DFT results

We ran harmonic transition-state theory on rev-vdW-DF2 on the reaction MoO2Cl* → MoOCl* + O* on Mo(110) (remark: this method missed its lab check on barriers) and found that its log10 of the forward rate constant in s⁻¹ (200 °C) is 9.0, its log10 of the forward rate constant in s⁻¹ (300 °C) is 9.7, its log10 of the forward rate constant in s⁻¹ (400 °C) is 10.2 and its log10 of the backward rate constant in s⁻¹ (300 °C, per site at unit coverages) is 4.3.

When formation of cyclo[CCCH$_{2}$CHCHCCH$_{2}$CH]* and O* from cyclo[C(O)CCHCH$_{2}$CCHCHCH$_{2}$]* on the Rh(211) facet is calculated with harmonic transition-state theory on optB88-vdW//rev-vdW-DF2 (remark: the same calculation in rev-vdW-DF2 missed its lab check on barriers), the log10 of the forward rate constant in s⁻¹ (200 °C) is 5.0, the log10 of the forward rate constant in s⁻¹ (300 °C) is 6.3, the log10 of the forward rate constant in s⁻¹ (400 °C) is 7.3 and the log10 of the backward rate constant in s⁻¹ (300 °C, per site at unit coverages) is 4.9.

We ran harmonic transition-state theory on RPBE//rev-vdW-DF2 on the reaction SiH3CH3* → SiH2CH3* + H* on Ni-terminated δ-Ni2Si(100) (axes b < a < c) (remark: it probably has a faster way to split) and found that its log10 of the forward rate constant in s⁻¹ (200 °C) is 11.7, its log10 of the forward rate constant in s⁻¹ (300 °C) is 12.0, its log10 of the forward rate constant in s⁻¹ (400 °C) is 12.2, its log10 of the backward rate constant in s⁻¹ (300 °C, per site at unit coverages) is 8.2 and its log10 of the reaction probability per collision from the gas (300 °C) is 0.0.

When CH$_{2}$CCHCCH$_{2}$* → CH$_{2}$CCHCCH* + H* on the Al-terminated RuAl(100) surface is calculated with harmonic transition-state theory on r2SCAN+rVV10//rev-vdW-DF2 (remark: the same calculation in rev-vdW-DF2 missed its lab check on barriers), the log10 of the forward rate constant in s⁻¹ (200 °C) is 5.0, the log10 of the forward rate constant in s⁻¹ (300 °C) is 6.2, the log10 of the forward rate constant in s⁻¹ (400 °C) is 7.1 and the log10 of the backward rate constant in s⁻¹ (300 °C, per site at unit coverages) is 6.6.

When the step Ta(C$_{2}$H$_{5}$)I$_{4}$* + H* → TaI$_{4}$* + C$_{2}$H$_{6}$* on Al$_{3}$Ta(110) with Al termination is calculated with harmonic transition-state theory on rev-vdW-DF2 (remark: this method missed its lab check on barriers), the log10 of the forward rate constant in s⁻¹ (200 °C, per site at unit coverages) is 4.6, the log10 of the forward rate constant in s⁻¹ (300 °C, per site at unit coverages) is 6.0, the log10 of the forward rate constant in s⁻¹ (400 °C, per site at unit coverages) is 7.1 and the log10 of the backward rate constant in s⁻¹ (300 °C, per site at unit coverages) is -9.1.

We ran harmonic transition-state theory on r2SCAN+rVV10//rev-vdW-DF2 on the dissociation of adsorbed CH$_{3}$N(CH$_{3}$)CH$_{2}$CN(CH$_{3}$)CH$_{3}$ into adsorbed CH$_{3}$N(CH$_{2}$)CH$_{2}$CN(CH$_{3}$)CH$_{3}$ and H on Co(0001) (remark: the same calculation in rev-vdW-DF2 missed its lab check on barriers) and found that its log10 of the forward rate constant in s⁻¹ (200 °C) is 5.0, its log10 of the forward rate constant in s⁻¹ (300 °C) is 6.3, its log10 of the forward rate constant in s⁻¹ (400 °C) is 7.3 and its log10 of the backward rate constant in s⁻¹ (300 °C, per site at unit coverages) is 3.9.

We ran harmonic transition-state theory on optB88-vdW//rev-vdW-DF2 on the reaction CH3N(CH3)CH2CN(CH3)CH3* + O* → CH3N(CH2)CH2CN(CH3)CH3* + OH* on Ni(111) (remark: the same calculation in rev-vdW-DF2 missed its lab check on barriers; close to its periodic image, so may depend on the cell's size) and found that its log10 of the forward rate constant in s⁻¹ (200 °C, per site at unit coverages) is -1.1, its log10 of the forward rate constant in s⁻¹ (300 °C, per site at unit coverages) is 1.4, its log10 of the forward rate constant in s⁻¹ (400 °C, per site at unit coverages) is 3.1 and its log10 of the backward rate constant in s⁻¹ (300 °C, per site at unit coverages) is 2.3.

When the decomposition of chemisorbed or physisorbed RhF$_{4}$ to surface-bound RhF$_{3}$ and F on Al/Rh-terminated RhAl(110) is calculated with harmonic transition-state theory on optB88-vdW//rev-vdW-DF2 (remark: the same calculation in rev-vdW-DF2 missed its lab check on barriers; further bonds break past the saddle), the log10 of the forward rate constant in s⁻¹ (200 °C) is 7.8, the log10 of the forward rate constant in s⁻¹ (300 °C) is 9.0, the log10 of the forward rate constant in s⁻¹ (400 °C) is 9.9 and the log10 of the backward rate constant in s⁻¹ (300 °C, per site at unit coverages) is 13.1.

We ran harmonic transition-state theory on RPBE//rev-vdW-DF2 on the loss of chlorine from SiClN(C(CH$_{3}$)(NCH$_{3}$))(CH$_{3}$)* to form SiN(C(CH$_{3}$)(NCH$_{3}$))(CH$_{3}$)* and Cl* on the Si-terminated (111) facet of CoSi$_{2}$ and found that its log10 of the forward rate constant in s⁻¹ (200 °C) is -0.1, its log10 of the forward rate constant in s⁻¹ (300 °C) is 2.2, its log10 of the forward rate constant in s⁻¹ (400 °C) is 3.8 and its log10 of the backward rate constant in s⁻¹ (300 °C, per site at unit coverages) is -0.4.

When the reaction Al(C2H5)2F* → Al(C2H5)F* + C2H5* on Al-terminated γ-TiAl(110) is calculated with harmonic transition-state theory on RPBE//rev-vdW-DF2, the log10 of the forward rate constant in s⁻¹ (200 °C) is 12.3, the log10 of the forward rate constant in s⁻¹ (300 °C) is 12.4, the log10 of the forward rate constant in s⁻¹ (400 °C) is 12.5, the log10 of the backward rate constant in s⁻¹ (300 °C, per site at unit coverages) is 10.0 and the log10 of the reaction probability per collision from the gas (300 °C) is -1.4.

We ran harmonic transition-state theory on rev-vdW-DF2 on the decomposition of chemisorbed or physisorbed TiH(NH) to surface-bound Ti(NH) and H on N/Ti-terminated TiN(100) (remark: this method missed its lab check on barriers) and found that its log10 of the forward rate constant in s⁻¹ (200 °C) is -1.9, its log10 of the forward rate constant in s⁻¹ (300 °C) is 0.8, its log10 of the forward rate constant in s⁻¹ (400 °C) is 2.7 and its log10 of the backward rate constant in s⁻¹ (300 °C, per site at unit coverages) is 10.3.

When the reaction BHCl* → BH* + Cl* on W(110) is calculated with harmonic transition-state theory on RPBE//rev-vdW-DF2, the log10 of the forward rate constant in s⁻¹ (200 °C) is 6.4, the log10 of the forward rate constant in s⁻¹ (300 °C) is 7.4, the log10 of the forward rate constant in s⁻¹ (400 °C) is 8.2 and the log10 of the backward rate constant in s⁻¹ (300 °C, per site at unit coverages) is 2.1.

We ran harmonic transition-state theory on r2SCAN+rVV10//rev-vdW-DF2 on Al(Me-amd)Cl₂(ads) → AlCl₂(ads) + Me-amd(ads) on CoAl(110) (Al/Co-terminated) (Me-amd: N,N'-dimethylacetamidinate) (remark: the same calculation in rev-vdW-DF2 missed its lab check on barriers; the slab's lower magnetic state isn't used) and found that its log10 of the forward rate constant in s⁻¹ (200 °C) is 9.7, its log10 of the forward rate constant in s⁻¹ (300 °C) is 10.3, its log10 of the forward rate constant in s⁻¹ (400 °C) is 10.7, its log10 of the backward rate constant in s⁻¹ (300 °C, per site at unit coverages) is 9.8 and its log10 of the reaction probability per collision from the gas (300 °C) is 0.0.

When C$_{2}$H$_{5}$* → CH$_{3}$CH* + H* on the Mo/Si-terminated (110) surface of tetragonal MoSi$_{2}$ is calculated with harmonic transition-state theory on rev-vdW-DF2 (remark: this method missed its lab check on barriers), the log10 of the forward rate constant in s⁻¹ (200 °C) is 9.0, the log10 of the forward rate constant in s⁻¹ (300 °C) is 9.7, the log10 of the forward rate constant in s⁻¹ (400 °C) is 10.3 and the log10 of the backward rate constant in s⁻¹ (300 °C, per site at unit coverages) is 7.1.

When the dissociation of adsorbed CHCHCHCHCHO into adsorbed CHCHCHCCHO and H on Ir(111) is calculated with harmonic transition-state theory on RPBE//rev-vdW-DF2, the log10 of the forward rate constant in s⁻¹ (200 °C) is 9.0, the log10 of the forward rate constant in s⁻¹ (300 °C) is 9.8, the log10 of the forward rate constant in s⁻¹ (400 °C) is 10.4 and the log10 of the backward rate constant in s⁻¹ (300 °C, per site at unit coverages) is 5.7.

We ran harmonic transition-state theory on r2SCAN+rVV10//rev-vdW-DF2 on the reaction Al(acac)(CH3)2* → Al(acac)(CH3)* + CH3* on Al/Ir-terminated IrAl(110) (acac: acetylacetonate) (remark: the same calculation in rev-vdW-DF2 missed its lab check on barriers; a bond is so stretched that an adsorbate may be little more than its pieces) and found that its log10 of the forward rate constant in s⁻¹ (200 °C) is 11.7, its log10 of the forward rate constant in s⁻¹ (300 °C) is 12.0 and its log10 of the forward rate constant in s⁻¹ (400 °C) is 12.2.